[HISS] O vacancy with one extra H atom near the interface between (001)-oriented bixbyite In2O3 and an amorphous Al2O3 overlayer, 0.1 Å into the amorphous Al2O3 from interface 1 (remark: one site in one model; shallow levels aren't counted; the passivant doesn't stay bonded at the defect): stable charge with the Fermi level at the VBM of bixbyite In2O3 = 3 e, stable charge with the Fermi level at the CBM of bixbyite In2O3 = 1 e